Computed values

Pbam PbZrO₃(100)/R3m MoS₂(0001) heterojunction by r²SCAN+rVV10 with HSE06 band edges → valence band discontinuity ΔEv (positive if higher in PbZrO₃) 0.23 eV, conduction band discontinuity ΔEc (positive if higher in PbZrO₃) 2.35 eV
R3m MoS2(0001) on R-3m LaCuO2(01-12) by r²SCAN+rVV10 with HSE06 band edges → valence band discontinuity ΔEv (positive if higher in MoS₂) 0.05 eV, conduction band discontinuity ΔEc (positive if higher in MoS₂) -2.36 eV
Fd-3m C(100) on Fm-3m Pd(100) by r²SCAN+rVV10 (remark: this method missed its lab check) → bulk static dielectric constant of the film material along the film normal 5.79, bulk ε∞,zz of the film material (z along the film normal) 5.79
Si(001)–Gd₃Si₅ interface by r²SCAN → interfacial energy σ 1.15 J/m2
substitutional Al on Ge or Si sites at the Ge/Si(110) interface, 1.59×10¹⁴ per cm² by r²SCAN → substitutional impurity energy in the second atomic plane of germanium, referenced to the principal interface site 0.00 eV, energy of the substitutional solute deep inside the Ge region, relative to the primary interface site -0.06 eV
K interstitial at the rough Si(001)/SiO₂ interface, 0.42×10¹⁴ per cm² by r²SCAN (remark: a nearly equal site gives another shift; an idealized interface; this method failed its lab check) → E_seg (from bulk Si) -5.44 eV
Cmcm VB(010) deposited on P4₂/nmc HfO₂(100) by r²SCAN+rVV10 (remark: this method failed a lab check: work of separation) → work of separation per unit area 2.40 J/m2
Cmc2₁ Rb₂Se₃(110) deposited on Pnma SnSe(100) by r²SCAN+rVV10 → work of separation per unit area 0.27 J/m2, shortest distance across the interface 3.06 Å, interface dipole barrier -0.73 eV
Ti/a-HfO₂ interface by r²SCAN (remark: a learned potential made the glass; this method failed a lab check: effective work function on HfO₂) → effective work function of the metal on the dielectric 3.539 eV
a-Si₀.₇Ta₀.₃O₁.₃₁N₀.₅₆/GaN by r²SCAN with hybrid band edges (remark: a learned potential made the glass) → valence band offset (barrier for holes from GaN into Si₀.₇Ta₀.₃O₁.₃₁N₀.₅₆) 0.478 eV
P6422 TaSi2(10-11) on Pbcn W2C(010) by r²SCAN+rVV10 → work of separation per unit area 4.35 J/m2, shortest distance across the interface 1.96 Å, ΔΦ (TaSi₂ relative to W₂C) -0.11 eV
Au(111) deposited on wolframite-type MgWO₄(1̄11) by r²SCAN+rVV10 (remark: this method failed a lab check: a work of adhesion's change between two substrates) → interface separation energy 0.50 J/m2, Wad (capped at 2γ_metal) 0.50 J/m2, Young–Dupré contact angle 126 degrees